DFT results

Ge5SiN8 (No. 82), biaxial ε∥ = +1%, (001) plane | r²SCAN | relative change in the (001) interplanar spacing -1.093 %